Crystal, Symmetry, Functional, Result
KTiS2, R-3m, r2SCAN, maximum magnetic moment on an individual atom 0.78 μ_B; saturation magnetic polarisation Js 0.00 T; unsigned degree of spin polarisation at EF 0.0 %; energy of the lowest non-ferromagnetic order relative to the ferromagnetic state -0.6 meV per magnetic atom
BaZr6S8, R-3, PBE, theoretical VBM–CBM gap 0.00 eV
Tl4CdTe3, Ibam, r²SCAN+rVV10, magnetic moment 0.00 μ_B/atom
CoMnFeO4, Imma, r²SCAN+U, maximum magnetic moment on an individual atom 3.96 μ_B; saturation magnetic polarisation Js 0.31 T; energy of the lowest non-ferromagnetic order relative to the ferromagnetic state -80.5 meV per magnetic atom